Calculated properties

Crystal  Space group  System  Functional  Surface formation energy [J/m2]
InMg  P4/mmm, #123  (110)-oriented surface, 9.3-Å-thick slab  LDA  0.67